DFT-r2SCAN gives a neutral nickel vacancy defect in Fe$_3$PtPd$_2$Ni$_2$ in #8 (32-atom cell, from the pure elements) (remark: doubtful: it includes the strain energy of another functional's geometry) a ΔE$_f$ of 1.55 eV.
DFT-r2SCAN predicts that Y$_2$Zn$_6$Ge$_3$(10$\bar{1}$0) surface in #189 (19.4 Å film) has a surface energy per unit area of 1.17 J/m2.
DFT-HSE06 gives an indium atom occupying a mercury lattice site in ordered Cd$_{0.5}$Hg$_{0.5}$Te in #152 (1 in 9) (remark: doubtful: it includes the strain energy of another functional's geometry) a substitution energy of 0.53 eV.
r²SCAN+SOC gives VRh$_4$Pt$_4$(1 1 0) surface in #139 (17.3 Å film) a density of states within about 0.2 eV of the Fermi energy of 0.866 states/eV per atom.
AM05 predicts that the (100) surface of Mn2CrSrF8 in Cmmm (film thickness 3.5 Å) (remark: not the ground state) has a largest single-site spin moment (m$_{max}$) of 4.595 μB.
DFT-PBEsol predicts that the (010) surface of La3Au4Sn2 in C2/m (7.0 Å film) has a density of states within about 0.2 eV of the Fermi energy of 0.580 states/eV per atom.
DFT-PBEsol predicts that MgHf$_2$Ni$_2$(1 0 0) surface in #127 (7.2 Å film) has a surface energy per unit area of 2.09 J/m2.
DFT-r2SCAN predicts that neutral antisite silver on the aluminum sublattice in Co$_2$NiAgAl$_4$ in #65 (32-atom cell) has a density of states within about 0.4 eV of the Fermi energy of 0.434 states/eV per atom.
HSEsol predicts that RhSb(0 0 1) surface in #62 (15.8 Å film) has a computed bandgap energy of 0.00 eV.
DFT-r2SCAN gives Pb$_3$CdSSe$_3$ in #99 a volume per atom of 27.3 Å³/atom.
DFT-r2SCAN gives CoAgCu4 in P4mm a net spin moment of 0.30 μB/atom.
MACE-MPA-0 (machine-learned potential) predicts that ordered ZrIrCuAl$_{0.25}$Ga$_{0.75}$ in #215 has a highest zone-center phonon frequency of the computed cell of 269.3 cm-1 and an excess enthalpy over a mechanical mixture of F$\bar{4}$3m ZrIrCuAl and F$\bar{4}$3m ZrIrCuGa of -1.689 meV/atom.